DFT results

ωB97X-D3(BJ) gives gaseous WBr⁻ (quintet, anion of: tungsten monobromide) (remark: a ground state's spin is unsure) a stockholder (Hirshfeld) charge on W of -0.59 e, a stockholder (Hirshfeld) charge on Br of -0.41 e, a Hirshfeld Nα − Nβ for the W atom of 3.89 and a Hirshfeld Nα − Nβ for the Br atom of 0.11.

harmonic transition-state theory on r2SCAN+rVV10//rev-vdW-DF2 gives the elementary step NH2(ads) + O(ads) → NH(ads) + OH(ads) on the Al-terminated (100) surface of RuAl (remark: the same calculation in rev-vdW-DF2 missed its lab check on barriers) a log10 of the reverse reaction rate per site in s⁻¹ at unit coverages and 300 °C of 12.9.

r2SCAN on r2SCAN+rVV10 geometries gives the reaction Hf-O + NH3 → Hf-NH2 + H-O of one molecule with one Hf-O bond in vitreous HfSiO4 (at the bond with the lowest TS energy found) (remark: barely checked against measurements; a learned potential made the glass; probably about 0.2 eV too low, to judge by coupled cluster on molecules; the search is unsure in glasses with a metal; the attacked bond doesn't fully break; includes the molecule's move from another atom, where it may react more easily) a ΔE‡ relative to the molecule's lowest minimum beside the bond of 0.43 eV.

transition-state theory on r2SCAN+rVV10 predicts that MoO2Cl2 adsorbed on a full inhibitor layer of ethanethiol (bound by EtSH → C2H5S* + ½ H2; 5.0 per nm²), less one molecule per cell, on bare TiN(100) (1.78 nm² cell, gas at 10 Pa) (remark: not checked against measurements; its electronic state is in doubt; the inhibitors move aside, over an unknown barrier; with estimated vibrations) has a log10 of the equilibrium site occupancy (fraction of sites) by the intact molecule at 400 °C, neglecting reactions of 0.0.

PBEsol + non-self-consistent spin-orbit coupling on rescaled r2SCAN geometries gives a free-standing (111) slab, 1.82 nm thick, of IrAl (space group Pm-3m) (atomic layers: 21, termination: Al on both faces) a DOS at EF of 0.234 states/(eV atom).

HSE06 ΔSCF on r2SCAN geometries gives an O atom (of a hydroxyl; neighbours Ga at 1.94 Å (which has 6 O), Ga at 2.07 Å (5 O), Zn at 2.50 Å (5 O); H at 0.972 Å; 0.97 Å from the defect) at interstitial H (charge -1; as a hydroxyl; nearest metals Ga at 2.4 Å, Ga at 2.5 Å, Zn at 2.5 Å, Ga at 2.6 Å and In at 2.7 Å) in amorphous InGaZnO4 generated with a cooling rate of 3 K/ps (remark: a learned potential made the glass; metals trap two of the electrons, and in HSE06 such forms are almost never as stable as charge +1; includes a lasting rearrangement of the glass; without the cell's charged background, about 0.2 eV higher per unit of positive charge) an O 1s core-level binding energy shift relative to the O average in the defect-free film of 0.97 eV.

LAK on r2SCAN geometries gives an In atom (neighbours O at 2.07, 2.09, 2.18 and 2.26 Å; H at 2.33 Å; nearest metal Zn at 2.84 Å; 1.97 Å from the defect) at an O vacancy holding one H (charge 0; as H on metal; the missing O was bonded to 2 In and 1 Zn; nearest metals In at 2.0 Å, In at 2.0 Å, Zn at 3.0 Å, Zn at 3.3 Å and In at 3.7 Å) in amorphous In-Zn-O with In:Zn = 2:1 (remark: not checked against measurements; a learned potential made the glass; it may ionize in a larger cell; the isotropic part lacks core polarization; this form is never the stable one in HSE06) an A_iso(¹¹⁵In) of 278 MHz, a ¹¹⁵In HFCC (smallest-magnitude principal component) of 262 MHz, a ¹¹⁵In A-tensor principal value (middle by absolute value) of 263 MHz and a strongest principal hyperfine coupling to the indium-115 nucleus of 310 MHz.

r2SCAN with semicore states gives an O atom (bonded to 1 In, 1 Ga and 1 Zn at 1.89 to 2.09 Å) in amorphous In-Ga-Zn oxide (In:Ga:Zn = 4:1:1) (defect-free, quenched sample 1) (remark: such values missed their lab check; a learned potential made the glass) a ¹⁷O NMR quadrupolar coupling parameter C_Q of 4.54 MHz.